Calculated properties

With r²SCAN, we obtain for an additional C atom in a-W2C (in one cell, at the most stable site, with nearby atoms W 2.05, W 2.06, W 2.08, W 2.08, W 2.10 Å away) (remark: a learned potential made the glass) a vibrational frequency of C in the fixed host (lowest of three modes) of 531 cm⁻¹, a vibrational frequency of C in the fixed host (middle of three modes) of 700 cm⁻¹ and a vibrational frequency of C in the fixed host (highest of three modes) of 769 cm⁻¹.